Formula & Symmetry & System & Method & Remark & Substitution energy [eV] \\
\hline
Cd2SnO4 & Pbam & Ni substituting for Sn, 1 in 4 & WC & doubtful: it includes the strain energy of another functional's geometry & 3.59 \\
trigonal Te & P3121 & substitutional tin impurity (SnTe), substitution level 1/27 & DFT-HSE06 & doubtful: it includes the strain energy of another functional's geometry & 0.56 \\
cinnabar-type HgSe & P3221 & substitutional molybdenum impurity at the mercury site (MoHg), substitution level 1/12 & DFT-r2SCAN & doubtful: it includes the strain energy of another functional's geometry & 1.27 \\
monoclinic In3S6Sc & P21/m & substitutional yttrium impurity at the scandium site (YSc), substitution level 1/4 & DFT-PBEsol & - & -0.82 \\
Ti2AlC MAX phase & P63/mmc & Bi substituting for Ti, 1 in 16 & r2SCAN+SOC & doubtful: it includes the strain energy of another functional's geometry & 5.64 \\
pyrite-type O2Sn & - & substitutional lead impurity at the tin site (PbSn), substitution level 1/8 & DFT-HSE06 & - & 2.76 \\
orthorhombic Mg2O4Si & Cmc21 & substitutional ruthenium impurity at the magnesium site (RuMg) (4-fold site), substitution level 1/12 & DFT-PBEsol & - & 6.43 \\
keithconnite (Pd20Te7) & - & substitutional chlorine impurity at the tellurium site (ClTe) (12-fold site), substitution level 1/14 & DFT-HSE06 & - & 2.12 \\